With harmonic transition-state theory on optB88-vdW//rev-vdW-DF2, we obtain for the reaction Al(acac)(CH3)* → Al(CH3)* + acac* on Ru(0001) (acac: acetylacetonate) (remark: the same calculation in rev-vdW-DF2 missed its lab check on barriers) a log10(k$_1$/s⁻¹), forward step, T = 200 °C of 0.7, a log10(k$_1$/s⁻¹), forward step, T = 300 °C of 3.0, a log10(k$_1$/s⁻¹), forward step, T = 400 °C of 4.6 and a common logarithm of the rate constant of the back reaction in s⁻¹ per site, at 300 °C and unit coverages of 10.5. With harmonic transition-state theory on r2SCAN+rVV10//rev-vdW-DF2, we obtain for the reaction CHC* → CH* + C* on Al/Sc-terminated Al3Sc(111) precovered with 13.8 N per nm² (A = 1.16 nm²) (remark: the same calculation in rev-vdW-DF2 missed its lab check on clean surfaces' barriers; the surface itself rearranges; the layer rearranges into a lower form than its reference; the layer has a lower arrangement that the search missed; the barrier may be too high, as the path starts above the reactants' lowest state; counts from the reactant's rearranged layer; the top may be too high, as its layer is in a higher form than the reactant's; the layer is metastable) a log10(k$_1$/s⁻¹), forward step, T = 200 °C of -19.6, a log10(k$_1$/s⁻¹), forward step, T = 300 °C of -14.1 and a log10(k$_1$/s⁻¹), forward step, T = 400 °C of -10.2.